Al2Ru in Fm-3m, at the lattice parameters of Al2Cu; DFT-LDA; lowest optical phonon at the zone centre (negative if imaginary): 302.1 cm⁻¹